Computed values

According to HSE06 ΔSCF on r2SCAN+rVV10 geometries, a surface N atom (bonded to 3 Al, and to C of the adsorbate; 0.2 Å above the adsorbate-free surface's top heavy atom) beside intact adsorbed hexafluoroacetylacetone (enol) on bare AlN(10-10) surface (adsorbed at a surface density of 1.08 × 10¹⁴ per cm²) (remark: its lab check passed, but had no case like this; at best metastable, as a reacted form is lower) has a N 1s core-level binding energy (CLBE, from the surface's pre-adsorption vacuum level, aligned to one measured peak) of 402.70 eV and a ΔEB(N 1s) relative to the substrate line of 1.58 eV.

According to RPBE ΔSCF on r2SCAN+rVV10 geometries, an N atom (in C11H24HfN3, which has no bond to the surface; bonded to 2 C and Hf; one of 2 alike) of reacted HfCp(NMe2)3 (turned into C11H24HfN3 (with H from the slab, with no bond to the surface)) on TiN(111) covered by 2/3 ML O + 1/3 ML OH, both on the N sites that continue the bulk lattice (adsorbed at a surface density of 0.62 × 10¹⁴ per cm²) (remark: its lab check passed, but had no case like this; an idealized termination; other products may be lower; the hole is probably overscreened in this small cell; a charge-transfer final state, so the main line may lie higher) has a BE(N 1s) relative to the Fermi edge with single-line experimental calibration of 399.69 eV and a ΔEB(N 1s) relative to the substrate line of 2.47 eV.

According to r2SCAN ΔSCF on r2SCAN+rVV10 geometries, a surface N atom (bonded to H and 2 Si, and to Ga of the adsorbate; 0.8 Å below the adsorbate-free surface's top heavy atom) beside intact adsorbed GaMe3 on amorphous Si3N4 terminated with 4.3 F and 4.3 NH per nm² (adsorbed at a surface density of 0.86 × 10¹⁴ per cm²) (remark: its lab check passed, but had no case like this; one small patch, and a learned potential made the glass; the surface is metastable, as it has a lower form) has a N 1s core-level binding energy (CLBE, from the surface's pre-adsorption vacuum level, aligned to one measured peak) of 403.22 eV, a ΔEB(N 1s) relative to the substrate line of 0.41 eV, a N 1s XPS shift due to initial-state effects, measured from the substrate's own peak of 0.24 eV and a final-state term of ΔEB(N 1s) relative to the substrate peak of 0.17 eV.

At the PBEsol ΔSCF on r2SCAN+rVV10 geometries level, an N atom (bonded to H, C and Si, and to Cu of the surface) of intact adsorbed SiH2(NHtBu)2 on bare Cu(111) surface (adsorbed at a surface density of 0.67 × 10¹⁴ per cm²) (remark: its lab check passed, but had no case like this) shows a BE(N 1s) relative to the Fermi edge with single-line experimental calibration of 398.61 eV.

According to r2SCAN ΔSCF on r2SCAN+rVV10 geometries, an N atom (bonded to 2 C and Zr; one of 2 alike) of intact adsorbed Zr(NMe2)4 on fluorinated monoclinic HfO2(-111) surface (18.3 F/nm²) (adsorbed at a surface density of 0.76 × 10¹⁴ per cm²) (remark: its lab check passed, but had no case like this; the surface is metastable, as it has a lower form; a bond of the surface opens) has a N 1s core-level binding energy (CLBE, from the surface's pre-adsorption vacuum level, aligned to one measured peak) of 404.39 eV.

According to HSE06 ΔSCF on r2SCAN+rVV10 geometries, an N atom (bonded to 2 C and Si, and to Al of the surface; N-C 1.50 Å, N-Si 1.82 Å, N-surface Al 2.10 Å) of intact adsorbed SiMe2(NMe2)2 on non-crystalline Al2O3 carrying 7.2 fluorine atoms per nm² of surface (adsorbed at a surface density of 0.90 × 10¹⁴ per cm²) (remark: its lab check passed, but had no case like this; one small patch, and a learned potential made the glass; the surface is metastable, as it has a lower form) has a N 1s core-level binding energy (CLBE, from the surface's pre-adsorption vacuum level, aligned to one measured peak) of 406.71 eV.

At the PBEsol ΔSCF on r2SCAN+rVV10 geometries level, an N atom (in H3N2Ni; bonded to 2 H, N and Ni) of the adsorbed product of the step O-Ni(acac)* + N2H4 → O-Ni(NHNH2)* + Hacac (earlier: Ni(acac)2 binds at O-H and loses acac as Hacac) on α-cristobalite SiO2(101) with 4.9 single silanols per nm² (coverage 0.61 per nm²) (remark: its lab check passed, but had no case like this; the product may have lower forms) shows a N 1s core-level binding energy (CLBE, from the surface's pre-adsorption vacuum level, aligned to one measured peak) of 408.01 eV.

According to RPBE ΔSCF on r2SCAN+rVV10 geometries, a surface N atom (bonded to 5 Ta, and to Ga of the adsorbate; 0.5 Å below the adsorbate-free surface's top heavy atom) beside intact adsorbed GaMe3 on adsorbate-free cubic-phase TaN(100) with structural distortion (adsorbed at a surface density of 0.65 × 10¹⁴ per cm²) (remark: its lab check passed, but had no case like this; the thin slab distorts; the surface is metastable, as it has a lower form; the slab is probably too thin, so it may be 0.4 eV off) has a BE(N 1s) relative to the Fermi edge with single-line experimental calibration of 397.75 eV and a ΔEB(N 1s) relative to the substrate line of -0.70 eV.

At the r2SCAN ΔSCF on r2SCAN+rVV10 geometries level, a surface N atom (bonded to 2 H and Ga, and to Ga of the adsorbate; donating 2 H bonds to N; level with the adsorbate-free surface's top heavy atom) beside the adsorbed product of the step N-GaMe2* + NH3 → N-GaMe(NH2)* + CH4 (earlier: GaMe3 binds at N-H and loses Me as CH4) on GaN(10-10) fully covered with Ga-NH2 and N-H groups (one NH2 per top Ga, one H per top N) (adsorbed at a surface density of 1.01 × 10¹⁴ per cm²) (remark: its lab check passed, but had no case like this; the product may have lower forms) shows a N 1s core-level binding energy (CLBE, from the surface's pre-adsorption vacuum level, aligned to one measured peak) of 402.60 eV, a ΔEB(N 1s) relative to the substrate line of 1.53 eV, a N 1s XPS shift due to initial-state effects, measured from the substrate's own peak of 0.32 eV and a final-state term of ΔEB(N 1s) relative to the substrate peak of 1.21 eV.

According to PBEsol ΔSCF on r2SCAN+rVV10 geometries, an N atom (bonded to 2 C and Ti; one of 2 alike) of intact adsorbed Ti(NMe2)4 on bare, unpassivated (-111) surface of the monoclinic polymorph of ZrO2 (adsorbed at a surface density of 0.75 × 10¹⁴ per cm²) (remark: its lab check passed, but had no case like this) has a N 1s core-level binding energy (CLBE, from the surface's pre-adsorption vacuum level, aligned to one measured peak) of 402.67 eV.

At the PBEsol ΔSCF on r2SCAN+rVV10 geometries level, an N atom (bonded to H and 2 C) of intact adsorbed pyrrole on bare Ge(100), with buckled dimers (p(2×2)) (coverage 0.78 per nm²) (remark: less sure, as electrons probably drifted into a level that the hole pulls down) shows a N 1s core-level binding energy (CLBE, from the surface's pre-adsorption vacuum level, aligned to one measured peak) of 405.38 eV.

At the r2SCAN ΔSCF on r2SCAN+rVV10 geometries level, a surface N atom (bonded to 2 H and Si, and to B of the adsorbate; level with the adsorbate-free surface's top heavy atom) beside intact adsorbed BF3 on Si(100)-(2×1) slab with one NH2 at the same end of every dimer in a row and one H at the opposite end (adsorbed at a surface density of 0.85 × 10¹⁴ per cm²) (remark: its lab check passed, but had no case like this) shows a N 1s core-level binding energy (CLBE, from the surface's pre-adsorption vacuum level, aligned to one measured peak) of 404.36 eV.

According to r2SCAN ΔSCF on r2SCAN+rVV10 geometries, an N atom (in C4H10N; bonded to 2 C, and to 2 Zn of the surface) of the adsorbed product of the step SiH2(NEt2)2 → SiH2(NEt2)* + NEt2* on bare (10-10) facet of hexagonal wurtzite ZnO (adsorbed at a surface density of 0.75 × 10¹⁴ per cm²) (remark: its lab check passed, but had no case like this; the product may have lower forms) has a N 1s core-level binding energy (CLBE, from the surface's pre-adsorption vacuum level, aligned to one measured peak) of 403.13 eV.